Simulation summary

Ir₂Rh₄Al₃Cd₃ in Pmmm, No. 47 by PET-OMat-S (machine-learned potential) → lowest optical phonon at the zone centre (negative if imaginary) 80.99 cm⁻¹
Pb₂NbTaO₆ in P4/mmm, No. 123, under 8 GPa by GGA-PBEsol → density of states within about 0.2 eV of the Fermi level 0.400 states/eV per atom